We ran r2SCAN on r2SCAN+rVV10 geometries on a surface Si atom (bonded to 3 Si, and to Br of the adsorbate; 1.9 Å below the adsorbate-free surface's top heavy atom) beside reacted HfBr4 (split into Br3ClHf (with Cl from the slab, with no bond to the surface) and Br (on Si)) on Si(100)-(2×1) with the dangling bond of every dimer atom saturated by one Cl (surface coverage 0.85 nm⁻²) (remark: other products may be lower) and found that its Bader charge on Si in the ground state is 0.60 e and its final-state partial charge on Si from Bader analysis, including the charge of the core hole is -0.71 e.